First-principles data

Compound  Space group  Theory  ΔE_mix vs. Cm Sc2InAlO6 and Cm Ga2InAlO6 [meV atom⁻¹]
ScGaInAlO6  Cm  DFT-PBE  -48.91